Simulation summary

pristine Ta(110), surface Ta atom (bonded to H and 10 Ta; level with the adsorbate-free surface's top heavy atom; one of 2 alike) beside the adsorbed product of the step OMe* → H2C=O* + H* (earlier: OMe is adsorbed alone), coverage 0.81 × 10¹⁴ cm⁻²
functional: RPBE ΔSCF on r2SCAN+rVV10 geometries
remark: the product may have lower forms
core-level Ta 4f7/2 binding energy (from the Fermi level, calibrated to one measured line): 21.98 eV
core-level Ta 4f7/2 binding-energy shift (relative to the substrate's own line): 0.42 eV